DFT results

IrO2 (P42/mnm), Zr migration by the vacancy mechanism, on Ir's site, paired with a vacancy of Ir, rich limits set by the pure elements or spontaneous vacancies, ignoring other compounds | r2SCAN (remark: this method missed its lab check; a structure wasn't relaxed in its final electronic state; diffusion in real samples may be far faster) | activation energy for diffusion including vacancy formation in the iridium-rich limit: 8.61 eV | activation energy for diffusion including vacancy formation in the oxygen-rich limit: 5.75 eV
niobium disilicide (NbSi2) (P6222), Ca diffusing by the vacancy mechanism, substitutional on the Si site, paired with a Si vacancy, chemical potentials limited by the elemental phases or spontaneous vacancy formation, competing compounds neglected | optB86b-vdW on r²SCAN geometries (remark: the same calculation in r2SCAN missed its lab check; diffusion in real samples may be far faster) | activation energy for diffusion including vacancy formation in the niobium-rich limit: 2.09 eV | activation energy for diffusion including vacancy formation in the silicon-rich limit: 2.89 eV
Au (Fm-3m), K migration by the vacancy mechanism, on Au's site, paired with a vacancy of Au | RPBE on r²SCAN geometries (remark: the same calculation in r2SCAN missed its lab check on differences between solutes) | intrinsic diffusion activation energy (equilibrium vacancies): 0.34 eV | activation energy of diffusion at a fixed vacancy concentration: 0.05 eV
Ti2CN (I41/amd), vanadium diffusing by the vacancy mechanism, ordered alloy, substitutional on the Ti site, paired with a Ti vacancy | optB86b-vdW on r²SCAN geometries (remark: the same calculation in r2SCAN missed its lab check; diffusion in real samples may be far faster) | Ea for diffusion, equilibrium cv, vs. bulk Ti: 9.93 eV
TiSi2 (Cmcm), Sc migration by the vacancy mechanism, on Ti's site, paired with a vacancy of Ti, axes a < c < b, rich limits set by the pure elements or spontaneous vacancies, ignoring other compounds | PBEsol on r²SCAN geometries (remark: the same calculation in r2SCAN missed its lab check; an upper bound; diffusion in real samples may be far faster) | activation energy for diffusion including vacancy formation in the titanium-rich limit: 7.96 eV | activation energy for diffusion including vacancy formation in the silicon-rich limit: 5.95 eV
Zr (P63/mmc), Zn migration by the vacancy mechanism, on Zr's site, paired with a vacancy of Zr | r2SCAN (remark: this method missed its lab check on differences between solutes) | intrinsic diffusion activation energy (equilibrium vacancies): 3.15 eV | activation energy of diffusion at a fixed vacancy concentration: 0.85 eV
pentatitanium trisilicide (Ti5Si3) (P63/mcm), La diffusing by the vacancy mechanism, substitutional on the Ti site, paired with a Ti vacancy, chemical potentials limited by the elemental phases or spontaneous vacancy formation, competing compounds neglected | r2SCAN (remark: this method missed its lab check; an upper bound; diffusion in real samples may be far faster) | activation energy for diffusion including vacancy formation in the titanium-rich limit: 5.38 eV | activation energy for diffusion including vacancy formation in the silicon-rich limit: 4.07 eV
niobium trialuminide (NbAl3) (I4/mmm), Ga diffusing by the vacancy mechanism, substitutional on the Al site, paired with an Al vacancy, chemical potentials limited by the elemental phases or spontaneous vacancy formation, competing compounds neglected | RPBE on r²SCAN geometries (remark: the same calculation in r2SCAN missed its lab check; diffusion in real samples may be far faster) | activation energy for diffusion including vacancy formation in the niobium-rich limit: 2.45 eV | activation energy for diffusion including vacancy formation in the aluminum-rich limit: 3.01 eV
Nb4N3 (I4/mmm), Cr migration by the vacancy mechanism, on Nb's site, paired with a vacancy of Nb, rich limits set by the pure elements or spontaneous vacancies, ignoring other compounds | optB86b-vdW on r²SCAN geometries (remark: the same calculation in r2SCAN missed its lab check; diffusion in real samples may be far faster) | activation energy for diffusion including vacancy formation in the niobium-rich limit: 5.05 eV | activation energy for diffusion including vacancy formation in the nitrogen-rich limit: 3.04 eV
copper dialuminide (CuAl2) (I4/mcm), Re diffusing by the vacancy mechanism, substitutional on the Al site, paired with an Al vacancy, chemical potentials limited by the elemental phases or spontaneous vacancy formation, competing compounds neglected | PBEsol on r²SCAN geometries (remark: the same calculation in r2SCAN missed its lab check; diffusion in real samples may be far faster) | activation energy for diffusion including vacancy formation in the copper-rich limit: 2.32 eV | activation energy for diffusion including vacancy formation in the aluminum-rich limit: 2.58 eV
TaC (Fm-3m), Sb migration by the vacancy mechanism, on C's site, paired with a vacancy of C, rich limits set by the pure elements or spontaneous vacancies, ignoring other compounds | r2SCAN (remark: this method missed its lab check; may not be converged with the cell's size; diffusion in real samples may be far faster) | activation energy for diffusion including vacancy formation in the tantalum-rich limit: 3.53 eV | activation energy for diffusion including vacancy formation in the carbon-rich limit: 4.16 eV
nickel monoaluminide (NiAl) (Pm-3m), La diffusing by the vacancy mechanism, substitutional on the Ni site, paired with a Ni vacancy, chemical potentials limited by the elemental phases or spontaneous vacancy formation, competing compounds neglected | RPBE on r²SCAN geometries (remark: the same calculation in r2SCAN missed its lab check; may not be converged with the cell's size; diffusion in real samples may be far faster) | activation energy for diffusion including vacancy formation in the nickel-rich limit: 2.30 eV | activation energy for diffusion including vacancy formation in the aluminum-rich limit: 1.26 eV
TiAl3 (I4/mmm), K migration by the vacancy mechanism, on Al's site, paired with a vacancy of Al, rich limits set by the pure elements or spontaneous vacancies, ignoring other compounds | optB86b-vdW on r²SCAN geometries (remark: the same calculation in r2SCAN missed its lab check; diffusion in real samples may be far faster) | activation energy for diffusion including vacancy formation in the titanium-rich limit: 2.61 eV | activation energy for diffusion including vacancy formation in the aluminum-rich limit: 3.15 eV
molybdenum phosphide (MoP) (P-6m2), Pd diffusing by the vacancy mechanism, substitutional on the Mo site, paired with a Mo vacancy, chemical potentials limited by the elemental phases or spontaneous vacancy formation, competing compounds neglected | PBEsol on r²SCAN geometries (remark: the same calculation in r2SCAN missed its lab check; a structure wasn't relaxed in its final electronic state; an upper bound; diffusion in real samples may be far faster) | activation energy for diffusion including vacancy formation in the molybdenum-rich limit: 6.28 eV | activation energy for diffusion including vacancy formation in the phosphorus-rich limit: 4.75 eV
tantalum mononitride (TaN) (P-62m), K diffusing by the vacancy mechanism, substitutional on the Ta site, paired with a Ta vacancy, chemical potentials limited by the elemental phases or spontaneous vacancy formation, competing compounds neglected | optB86b-vdW on r²SCAN geometries (remark: the same calculation in r2SCAN missed its lab check; may not be converged with the cell's size; diffusion in real samples may be far faster) | activation energy for diffusion including vacancy formation in the tantalum-rich limit: 7.04 eV | activation energy for diffusion including vacancy formation in the nitrogen-rich limit: 4.36 eV
dimolybdenum carbide (Mo2C) (Pbcn), Sn diffusing by the vacancy mechanism, Mo-site substitution plus Mo vacancy, a < c < b cell convention, element-rich limits at the elemental phases or spontaneous vacancy onset, ignoring other compounds | optB86b-vdW on r²SCAN geometries (remark: the same calculation in r2SCAN missed its lab check; diffusion in real samples may be far faster) | activation energy for diffusion including vacancy formation in the molybdenum-rich limit: 5.16 eV | activation energy for diffusion including vacancy formation in the carbon-rich limit: 4.88 eV
AlSc (Pm-3m), Fe diffusing by the vacancy mechanism, substitutional on the Al site, paired with an Al vacancy, chemical potentials limited by the elemental phases or spontaneous vacancy formation, competing compounds neglected | PBEsol on r²SCAN geometries (remark: the same calculation in r2SCAN missed its lab check; the whole cell distorts, so it may depend on the cell's size; an upper bound; diffusion in real samples may be far faster) | activation energy for diffusion including vacancy formation in the scandium-rich limit: 3.19 eV | activation energy for diffusion including vacancy formation in the aluminum-rich limit: 4.12 eV
niobium mononitride (NbN) (P-6m2), Ni diffusing by the vacancy mechanism, substitutional on the Nb site, paired with a Nb vacancy, chemical potentials limited by the elemental phases or spontaneous vacancy formation, competing compounds neglected | r2SCAN (remark: this method missed its lab check; diffusion in real samples may be far faster) | activation energy for diffusion including vacancy formation in the niobium-rich limit: 5.52 eV | activation energy for diffusion including vacancy formation in the nitrogen-rich limit: 2.86 eV
Al3Ni2 (P-3m1), W diffusing by the vacancy mechanism, substitutional on the Al site, paired with an Al vacancy, chemical potentials limited by the elemental phases or spontaneous vacancy formation, competing compounds neglected | RPBE on r²SCAN geometries (remark: the same calculation in r2SCAN missed its lab check; diffusion in real samples may be far faster) | activation energy for diffusion including vacancy formation in the nickel-rich limit: 2.68 eV | activation energy for diffusion including vacancy formation in the aluminum-rich limit: 3.67 eV